{"compound": "K₂CuCoH₆", "system": "thin (11-20)-oriented layer, thickness ≈ 11 Å, indices referred to the ordered cell, Cl substituted for the outermost H", "method": "r2SCAN meta-GGA", "calculated smallest direct gap [eV]": 0.758}